Simulation summary

* monoclinic Ga₂O₃, Ca–Cl complex (Ca_Ga–Cl_O), charge +2, spin 1, on the Ga site with 4 O at a mean 1.84 Å and the O site with 3 Ga at a mean 1.91 Å, about C1 symmetry, nucleus: Ga with 6 O at 1.90 to 2.20 Å, 2.0 Å from the atom with the most spin: DD-PBE0 on HSE06 geometries (remark: the isotropic part lacks core polarization) isotropic ⁶⁹Ga hyperfine coupling a -25.2 MHz, axial ⁶⁹Ga hyperfine coupling b (A∥ = a + 2b) -0.34 MHz
* wurtzite GaN in P63mc, Li on Ga's site next to interstitial Li, charge +1, spin 1, about Cs symmetry, nucleus: Ga with 4 N at 1.91 to 2.00 Å and 1 Li at 2.48 Å, 2.0 Å from the atom with the most spin: HSE06 (remark: the isotropic part lacks core polarization) isotropic ⁶⁹Ga hyperfine coupling a -46.1 MHz, axial ⁶⁹Ga hyperfine coupling b (A∥ = a + 2b) 1.56 MHz